Simulation summary

KCN (I4mm) was studied in PBE0, where its calculated band gap equals 7.22 eV.
Within r2SCAN, LiNiPdF6 (P42nm) is found to have a calculated band gap of 0.61 eV.
Li3YBr6 (lithium yttrium bromide) (C2/c) was studied in HSE06, where its calculated band gap equals 5.29 eV.
Within r2SCAN+rVV10, CsFe2P2 (I4/mmm) is found to have a calculated band gap of 0.00 eV.
La3SbSe3 (R3c) was studied in DD-r2SCANH with spin-orbit coupling, where its calculated band gap equals 1.07 eV.
KHg5Cl11 (C2/m) was studied in HSE06, where its calculated band gap equals 3.93 eV.
Within HSE06, LaInTe2 (Amm2) is found to have a calculated band gap of 0.40 eV.
Within HSE06, RbInO2 (R-3m) is found to have a calculated band gap of 3.63 eV.